DFT results

NiAu$_2$ in Cmmm by SCAN+rVV10 => N(E) within ~0.2 eV of E$_F$ 0.958 states/eV per atom